## MgCl2·H2O in P21
r2SCAN results
formation energy from the elements: -1.6 eV/atom
observed: MgCl2(H2O)1 (Pnma): formation enthalpy = -231.03 kcal/mol (298 K)

## LiLa2AuO6 in P21/c
PBE results
formation energy from the elements: -2.1 eV/atom

## YMnPt in Pnma
r2SCAN results
formation energy from the elements: -0.9 eV/atom

## Na2MnBi2 in Ibam
r2SCAN results
formation energy from the elements: -0.2 eV/atom

## Mg2InSbTe2 in P3m1
r2SCAN results
formation energy from the elements: -0.8 eV/atom

## K3Ag3Bi2 in R-3m
r2SCAN+rVV10 results
formation energy from the elements: -0.3 eV/atom

## Na3Au2O4F in C2/m
r2SCAN results
formation energy from the elements: -1.3 eV/atom

## Be4P2O5F8 in C2
PBE results
formation energy from the elements: -2.8 eV/atom

## WCCl in Pmmn
r2SCAN+rVV10 results
formation energy from the elements: -0.2 eV/atom

## HgTi4TaF4 in R3m
r2SCAN+rVV10 results
formation energy from the elements: -1.9 eV/atom

## PbZnF6 in R-3
r2SCAN+rVV10 results
formation energy from the elements: -2.3 eV/atom

## HfGeTe4 in Cmc21
r2SCAN+rVV10 results
formation energy from the elements: -0.5 eV/atom